Crystal & Space group & System & Functional & Remark & Result \\
\hline
reaction Ti(N(CH3)2)2* + H* → Ti(N(CH3)2)* + HN(CH3)2* on Al-terminated Al3Ti(110) & - & - & rev-vdW-DF2 & this method missed its lab check; the saddle is only one stage's, and another may be higher; DFT didn't follow the whole path & activation barrier from the separately adsorbed reactants 1.44 eV \\
Pt & Fm$\bar{3}$m, cubic & isolated 4.07 nm thick (111) slab, conduction along [1$\bar{2}$1] at 300 K, 18 atomic planes thick & RPBE on rescaled PBEsol geometries & not checked against measurements & ballistic conductance per width (Fermi level shifted by -0.2 eV) 92.6 G₀/nm; ballistic conductance per width (Fermi level shifted by -0.1 eV) 97.1 G₀/nm; ballistic conductance per width (Fermi level shifted by +0.1 eV) 75.5 G₀/nm; ballistic conductance per width (Fermi level shifted by +0.2 eV) 62.6 G₀/nm \\
Cu & Fm$\bar{3}$m, cubic & Ru impurity on the (100) surface, (9 $\bar{1}$ 1) vicinal slab, no reconstruction, steps ∥ [011], terraces 11.4 Å across, 1 Ru/7.6 Å of step, Ru-for-Cu substitution at the step edge & GGA-PBEsol & - & height above the unrelaxed step edge -0.06 Å; offset from the unrelaxed step edge towards the lower terrace -0.09 Å; shortest Ru-Cu distance 2.47 Å \\
CH$_3$NHCH$_2$/Ni(111) & - & - & rev-vdW-DF2 & - & net Bader charge on the adsorbate -0.10 e; work function change on adsorption (one adsorbate per 0.85 nm²) -1.26 eV; highest harmonic wavenumber of the adsorbate 3341 cm-1 \\